Q: What does r2SCAN give for a neutral nickel vacancy (V_Ni) (4-fold site) in Ca2PdNi3As4 (No. 115) (30-atom host supercell)?
A: The density of states within about 0.4 eV of the Fermi energy is 0.498 states/eV per atom.

Task: estimate the BEEF-vdW result for a lanthanum-on-yttrium substitution (La_Y) in Y2MnIr4Si3 (No. 115) (1 in every 8 substituted) (remark: not the ground state).
Answer: density of states within about 0.4 eV of the Fermi energy 0.579 states/eV per atom, spin polarization around the Fermi energy -10.36 %, net spin magnetic moment per cell 12.48 μ_B and maximum local spin moment 3.164 μ_B

Q: What does r2SCAN give for Ti substituting for Y (site 2 of 3) in Y5Ge2O12 (C2/m) (1 in 10) (remark: doubtful)?
A: The density of states within about 0.4 eV of the Fermi energy is 0.454 states/eV per atom and the net spin magnetic moment per cell is 0.977 μ_B.

Q: What does r2SCAN give for an aluminum-on-cobalt substitution (Al_Co) (site 2 of 3) in La2Co3RuGe4 (No. 21) (1 in every 9 substituted)?
A: The density of states within about 0.4 eV of the Fermi energy is 0.555 states/eV per atom, the spin polarization around the Fermi energy is -1.74 % and the maximum local spin moment is 1.018 μ_B.